Compound	Space group	Case	Functional	Remark	Result
orthorhombic Mn2Ni2N	Cmmm	at 12 GPa	PW91	-	density of states within about 0.2 eV of the Fermi energy 0.749 states/eV per atom; spin polarization ratio near the Fermi energy -26.52 %; largest on-site spin moment 2.448 μ_B
hcp zinc metal	-	-	DFT (LDA)	-	density of states within about 0.2 eV of the Fermi energy 0.196 states/eV per atom; mean magnitude of the group velocity on the Fermi surface 14.56 10⁵ m/s
tetragonal Pb2CoMgO4	P4/mmm	-	DFT-r2SCAN	-	density of states within about 0.2 eV of the Fermi energy 0.275 states/eV per atom; spin polarization ratio near the Fermi energy 18.14 %; largest on-site spin moment 0.440 μ_B
tetragonal FeCo2Ni	P4/mmm	+1% biaxial strain in the (100) plane, other dimensions held	revTPSS	-	density of states within about 0.2 eV of the Fermi energy 0.822 states/eV per atom; mean magnitude of the group velocity on the Fermi surface 3.420 10⁵ m/s; spin polarization ratio near the Fermi energy -63.33 %; largest on-site spin moment 2.671 μ_B
CaCuO2	P4/mmm	-4.5% biaxial strain in the (100) plane, other dimensions held	DFT-PBEsol	-	density of states within about 0.2 eV of the Fermi energy 0.168 states/eV per atom; mean magnitude of the group velocity on the Fermi surface 6.822 10⁵ m/s; strain energy 52.08 meV/atom; half-trace of the in-plane stress tensor (compression negative) -17.73 GPa
cubic SnN	Fm-3m	-	WC	-	density of states within about 0.2 eV of the Fermi energy 0.456 states/eV per atom; mean magnitude of the group velocity on the Fermi surface 8.110 10⁵ m/s
rhombohedral copper thiogallate	R-3m	-1.5% biaxial strain in the (0001) plane	DFT (LDA)	-	density of states within about 0.2 eV of the Fermi energy 0.369 states/eV per atom; mean magnitude of the group velocity on the Fermi surface 4.268 10⁵ m/s; strain energy 3.998 meV/atom; half-trace of the in-plane stress tensor (compression negative) -2.981 GPa
hexagonal ordered Ta0.5Nb0.5N	P-6m2	+3.6% biaxial strain in the (10-10) plane, other dimensions held	DFT-PBEsol	-	density of states within about 0.2 eV of the Fermi energy 0.200 states/eV per atom; mean magnitude of the group velocity on the Fermi surface 3.912 10⁵ m/s; strain energy 63.16 meV/atom; half-trace of the in-plane stress tensor (compression negative) 25.45 GPa
trigonal Ti3Se2Te4	P3m1	+3% uniaxial strain along [11-20]	vdW-DF	-	density of states within about 0.2 eV of the Fermi energy 0.397 states/eV per atom
tetragonal molybdenum monoboride	I41/amd	-3.6% biaxial strain in the (110) plane	DFT (LDA)	-	density of states within about 0.2 eV of the Fermi energy 0.303 states/eV per atom; strain energy 67.75 meV/atom; half-trace of the in-plane stress tensor (compression negative) -31.88 GPa
Sc4CuAgAl2	P4/mmm	-	DFT (LDA)	-	density of states within about 0.2 eV of the Fermi energy 0.864 states/eV per atom
tetragonal ZrVSi	P4/nmm	+1.5% shear strain between [001] and [100]	DFT-r2SCAN	-	density of states within about 0.2 eV of the Fermi energy 0.451 states/eV per atom
TaReS3Se	P3m1	-	DFT (LDA)	-	density of states within about 0.2 eV of the Fermi energy 0.736 states/eV per atom; largest on-site spin moment 0.000 μ_B
LuAu2In	Fm-3m	+3% biaxial strain in the (001) plane	LDA+SOC	-	density of states within about 0.2 eV of the Fermi energy 0.392 states/eV per atom; mean magnitude of the group velocity on the Fermi surface 8.423 10⁵ m/s
monoclinic Au3CuSn4	P2/m	-	DFT-r2SCAN	-	density of states within about 0.2 eV of the Fermi energy 0.314 states/eV per atom
hexagonal gallium mononitride	P-6m2	-	PBE+D3(BJ)	-	density of states within about 0.2 eV of the Fermi energy 0.271 states/eV per atom; mean magnitude of the group velocity on the Fermi surface 4.943 10⁵ m/s; ΔE relative to the WZ phase 832.1 meV/atom
CsCl-type ruthenium monoaluminide	-	-3% biaxial strain in the (001) plane	DFT-PBEsol	-	density of states within about 0.2 eV of the Fermi energy 0.728 states/eV per atom; mean magnitude of the group velocity on the Fermi surface 5.863 10⁵ m/s; strain energy 27.95 meV/atom; half-trace of the in-plane stress tensor (compression negative) -11.42 GPa
MnAl	Pm-3m	-	WC	doubtful	density of states within about 0.2 eV of the Fermi energy 1.008 states/eV per atom; mean magnitude of the group velocity on the Fermi surface 2.691 10⁵ m/s; spin polarization ratio near the Fermi energy -82.63 %
monoclinic TiMoS3	P21/m	-	DFT-r2SCAN	-	density of states within about 0.2 eV of the Fermi energy 0.366 states/eV per atom
cubic gallium bismide	Pm-3m	-	DFT-PBE	-	density of states within about 0.2 eV of the Fermi energy 0.546 states/eV per atom
cubic LiCdIn2	F-43m	-	DFT (LDA)	doubtful	density of states within about 0.2 eV of the Fermi energy 0.462 states/eV per atom; mean magnitude of the group velocity on the Fermi surface 10.01 10⁵ m/s
rhombohedral TiTaC2	R-3m	on the lattice of ScTaC2	DFT-r2SCAN	-	density of states within about 0.2 eV of the Fermi energy 0.312 states/eV per atom; mean magnitude of the group velocity on the Fermi surface 6.681 10⁵ m/s
monoclinic Pd3IrPt2Ge3	Pm	+1.5% biaxial strain in the (010) plane	DFT-PBE	-	density of states within about 0.2 eV of the Fermi energy 0.349 states/eV per atom
trigonal SrZn2Sb2	P-3m1	-	DFT-PBE	-	density of states within about 0.2 eV of the Fermi energy 0.040 states/eV per atom
cubic Li2AgSn	F-43m	-	PBEsol+D3(BJ)	-	density of states within about 0.2 eV of the Fermi energy 0.245 states/eV per atom; mean magnitude of the group velocity on the Fermi surface 10.62 10⁵ m/s
hexagonal BaPbP	P-6m2	-	DFT-PBE	-	density of states within about 0.2 eV of the Fermi energy 0.375 states/eV per atom; mean magnitude of the group velocity on the Fermi surface 5.917 10⁵ m/s
PbVS3	Pm-3m	-	DFT-PBEsol	-	density of states within about 0.2 eV of the Fermi energy 0.676 states/eV per atom
bcc titanium	-	-	DFT-PBE	-	density of states within about 0.2 eV of the Fermi energy 2.321 states/eV per atom; mean magnitude of the group velocity on the Fermi surface 2.957 10⁵ m/s
rhombohedral HfZrCN	R3m	-3.6% biaxial strain in the (10-10) plane, other dimensions held	DFT-PBE	-	density of states within about 0.2 eV of the Fermi energy 0.225 states/eV per atom; mean magnitude of the group velocity on the Fermi surface 8.954 10⁵ m/s
WTaS2Se2	P-6m2	+3.38% shear strain between [11-20] and [0001]	MS2	-	density of states within about 0.2 eV of the Fermi energy 0.437 states/eV per atom
Au3Cd2	C2/m	-1% uniaxial strain along [010]	DFT-PBE	-	density of states within about 0.2 eV of the Fermi energy 0.260 states/eV per atom
orthorhombic TiTaNbRu3	Amm2	-3.6% biaxial strain in the (010) plane	DFT-r2SCAN	-	density of states within about 0.2 eV of the Fermi energy 0.792 states/eV per atom; strain energy 49.39 meV/atom; half-trace of the in-plane stress tensor (compression negative) -14.41 GPa